{"formula": "Pb3Hg2ZnS6", "sg": "P3m1", "xc": "LDA", "mean electron mass [electron masses]": 0.15}
{"formula": "rubidium thallium selenide RbTlSe", "sg": "R3m, No. 160", "xc": "revTPSS", "mean electron mass [electron masses]": 0.55}
{"formula": "ZnAlAsSe", "sg": "R3m", "xc": "mBJ", "mean electron mass [electron masses]": 0.18}
{"formula": "Cs4SiGeS6", "sg": "Cm", "xc": "r2SCAN+D3(BJ)-ATM", "remark": "doubtful", "mean electron mass [electron masses]": 2.00}
{"formula": "Sc2C3N6", "sg": "C2/m", "xc": "PBEsol", "mean electron mass [electron masses]": 0.81}
{"formula": "lithium lanthanum telluride LiLaTe2", "sg": "P-3m1, No. 164", "xc": "AM05", "mean electron mass [electron masses]": 0.47}
{"formula": "BeZn3S4", "sg": "I-42m", "xc": "PBEsol", "mean electron mass [electron masses]": 0.22}
{"formula": "YAgPb2S4", "sg": "P2/m", "xc": "r2SCAN+rVV10+SOC", "remark": "doubtful", "mean electron mass [electron masses]": 0.38}
{"formula": "barium hafnium platinum oxide Ba2HfPtO6", "sg": "Fm-3m, No. 225", "xc": "r2SCAN", "remark": "doubtful", "mean electron mass [electron masses]": 0.47}
{"formula": "WMoS2Se2", "sg": "P-6m2, No. 187", "xc": "BEEF-vdW", "mean electron mass [electron masses]": 0.45}
{"formula": "LiHfNO", "sg": "Pmmn", "xc": "r2SCAN", "mean electron mass [electron masses]": 0.60}
{"formula": "K2ScSbTe2S2", "sg": "P2/m, No. 10", "xc": "r2SCAN+rVV10", "mean electron mass [electron masses]": 0.40}
{"formula": "ZnCd5S4Te2", "sg": "P1, No. 1", "xc": "WC", "mean electron mass [electron masses]": 0.09}
{"formula": "Mg2SeI2", "sg": "P-3m1", "xc": "r2SCAN+D3(BJ)", "mean electron mass [electron masses]": 0.38}
{"formula": "Mg2ZrS3O", "sg": "Cm, No. 8", "xc": "optPBE-vdW", "remark": "doubtful", "mean electron mass [electron masses]": 2.65}
{"formula": "cesium sodium phosphide CsNa2P", "sg": "Pmmn, No. 59", "xc": "AM05", "mean electron mass [electron masses]": 0.13}
{"formula": "scandium hafnium oxide Sc2Hf2O7", "sg": "C2/m, No. 12", "xc": "PBEsol", "remark": "doubtful", "mean electron mass [electron masses]": 0.61}
{"formula": "cesium rubidium indium bromide CsRbInBr5", "sg": "Pmmm, No. 47", "xc": "PBEsol+D3(BJ)", "mean electron mass [electron masses]": 0.39}
{"formula": "In3Al2P5", "sg": "I-4m2", "xc": "r2SCAN", "mean electron mass [electron masses]": 0.23}
{"formula": "CsKAsH", "sg": "P3m1, No. 156", "xc": "LDA", "remark": "doubtful: it relaxed to a cell whose proportions differ from the given one's by over 8%", "mean electron mass [electron masses]": 0.25}
{"formula": "magnesium cadmium mercury sulfide MgCdHg2S4", "sg": "Cm, No. 8", "xc": "LDA", "mean electron mass [electron masses]": 0.05}
{"formula": "BaSrLa4Ca2O10", "sg": "I422, No. 97", "xc": "r2SCAN+D3(BJ)-ATM", "mean electron mass [electron masses]": 0.78}
{"formula": "BaSr3O3", "sg": "R3m", "xc": "r2SCAN", "mean electron mass [electron masses]": 0.38}
{"formula": "potassium gold fluoride KAuF6", "sg": "R-3, No. 148", "xc": "vdW-DF-C09", "remark": "doubtful", "mean electron mass [electron masses]": 5.95}
{"formula": "palladium silver sulfide Pd2AgS3", "sg": "P-3m1, No. 164", "xc": "LMBJ", "remark": "doubtful", "mean electron mass [electron masses]": 0.31}
{"formula": "Ba3ZrSnPbO9", "sg": "P3m1, No. 156", "xc": "PBEsol", "mean electron mass [electron masses]": 0.29}
{"formula": "HfPdPb intermetallic", "sg": "F-43m, No. 216", "xc": "rSCAN", "mean electron mass [electron masses]": 0.51}
{"formula": "lanthanum rhodium hydride LaRhH6", "sg": "R-3m, No. 166", "xc": "r2SCAN", "mean electron mass [electron masses]": 0.58}
{"formula": "MgCdZnSe3", "sg": "Cm", "xc": "HSE06", "mean electron mass [electron masses]": 0.15}
{"formula": "lead zinc selenide PbZn3Se4", "sg": "R3m, No. 160", "xc": "PBEsol+D3(BJ)", "mean electron mass [electron masses]": 0.60}
{"formula": "calcium titanium platinum oxide Ca2TiPtO6", "sg": "I4/m, No. 87", "xc": "SCAN+rVV10", "remark": "doubtful", "mean electron mass [electron masses]": 0.43}
{"formula": "La2Y2TeSe3At4", "sg": "Cm, No. 8", "xc": "SCAN+rVV10", "remark": "doubtful", "mean electron mass [electron masses]": 1.69}